Computed values

## α-cristobalite SiO₂(101) surface with 4.9 single silanol groups per nm², band of the bend of OH bonded to Si (the higher in wavenumber of 2 such; one mode per cell) at the reacting site after the step O-H* + SiMe3(OMe) → O-SiMe2(OMe)* + CH4, slab model with a cell area of 1.6 nm²
PBEsol results
remark: not checked against measurements; the product may have lower forms
integrated IR absorption intensity per cell, polarised along the surface normal: 4.8 km/mol